{"compound": "cristobalite-type BPO4", "space_group": "I-4", "system": "neutral P interstitial, 30-atom cell", "method": "mBJ", "net spin moment of the cell [μB]": 1, "largest spin moment on one atom [μB]": 0.412}
{"compound": "Sb3GaSe3STe2", "system": "freestanding sheet", "method": "HSE06", "remark": "doubtful", "ionization energy [eV]": 5.1}
{"compound": "Zr4C3N", "space_group": "R-3m, rhombohedral", "system": "hafnium-on-zirconium substitution (Hf(Zr)) (next to 6 C), 6.25% Hf", "method": "GGA-PBE", "density of states within about 0.4 eV of the Fermi level [states/eV per atom]": 0.171}
{"compound": "Zr2PtSe2S4", "system": "freestanding sheet", "method": "GGA-PBE", "mean electron mass [m_e]": 0.66}
{"compound": "CoNi2Si6(100) surface", "space_group": "Immm, orthorhombic", "system": "3.8 Å film", "method": "LDA", "surface energy [J/m2]": 1.8}
{"compound": "GaAlS3", "space_group": "Cc, monoclinic", "method": "GGA-PBEsol", "bulk modulus [GPa]": 35}
{"compound": "gamma-TiAl", "system": "zirconium-on-titanium substitution (Zr(Ti)), 6.25% Zr", "method": "r²SCAN", "density of states within about 0.4 eV of the Fermi level [states/eV per atom]": 0.786}
{"compound": "chalcopyrite MgSiAs2", "space_group": "I-42d, tetragonal", "method": "r²SCAN", "volume [Å³/atom]": 23}
{"compound": "high-pressure rhombohedral KO3Cl", "system": "Rb substituting for K, 1 in 7", "method": "GGA-PBEsol", "lattice constant a [Å]": 5.755, "lattice constant c [Å]": 8.569, "mean distance from the doped site to its 9 nearest neighbours [Å]": 3.011, "change in volume per atom [%]": 1.083}
{"compound": "Si2SeS3", "space_group": "Cm", "method": "PBE+D3(BJ)", "energy of formation [eV/atom]": -0.7}
{"compound": "LaCu2", "space_group": "P6/mmm", "method": "PBE+D4", "computed band gap [eV]": 0.0}
{"compound": "BiSbSe3", "space_group": "Pnma, orthorhombic", "method": "MACE-MPA-0 (machine-learned potential)", "volume [Å³/atom]": 30}